Q: What does optB88-vdW give for monoclinic ZrHfCo4Si4 (C2/m) (+1% biaxial strain in the (100) plane)?
A: The electronic DOS in a window of about ±0.2 eV centered on the Fermi energy is 0.566 states/eV per atom.

Q: What does r2SCAN give for a sheet of ZrSnSe2Te2?
A: The electronic DOS in a window of about ±0.2 eV centered on the Fermi energy is 0.237 states/eV per atom.